With evGW@r2SCAN, we obtain for AgGaSO in P1 (P1 order with 55% unlike pairs) (remark: doubtful: a label or description may not fit the structure that was computed) a calculated band gap of 2.11 eV. Calculations on Nb<sub>2</sub>BiS<sub>6</sub> in #12 (-1% biaxial strain in the (001) plane) with HSE12s yield a calculated band gap of 0.00 eV.